Calculated properties

compound  symmetry  case  method  vacuum work function [eV]
Ru₂GeP  P2₁/m, monoclinic  (101̄) slab  r²SCAN  5.14
YAlGe  Cmcm, orthorhombic  (001) slab  r²SCAN  4.00
B2 MnNi  Pm-3m  (211) surface  r²SCAN  4.23
RuSn  P2₁3, cubic  (110) slab  r²SCAN  4.78
Cr₈Re  I4/mmm, tetragonal  (101) slab  r²SCAN  3.98
Nb₆MoRu  R3̄m, rhombohedral  (011̄2) slab  r2SCAN+rVV10  3.69
FeSi₃  P2₁/m, monoclinic  (010) slab, no spin  r²SCAN  4.84
BaAg6Ge2  P4/mmm  (102) surface  r2SCAN+rVV10  3.76
InTiN₂  R3̄m, rhombohedral  (011̄8) slab  PBEsol  5.39
YAgSb2  P4/nmm  (111) surface  r²SCAN  4.26
Heusler Ni₂MnSi  -  (331) slab  r²SCAN  4.31
TiWCu  P4/nmm, tetragonal  (103) slab  PBEsol  4.51